Calculated properties

Crystal; Functional; Surface energy γ [J/m2]
TiAl3-type Ga3Nb(101); r2SCAN meta-GGA; 1.46